Simulation summary

Q: What does DFT-r2SCAN give for Y solute atom at the [1-10]-axis Σ11 symmetric tilt CSL boundary on the (113) plane of fcc Cu (most energetically favourable site, 1 impurity atom per 0.85 nm²)?
A: The minimum Y-Cu distance from the solute is 2.66 Å, the net Bader charge of the Y solute is 1.56 e and the yttrium solute atomic volume from Voronoi analysis is 14.5 Å³.